When a (010)-oriented surface of HfN₃TiZr [#44] (slab thickness = 8.9 Å) is calculated with DFT (PBEsol), the mean density of states in a window of roughly ±0.2 eV centred on E_F is 0.451 states/eV per atom.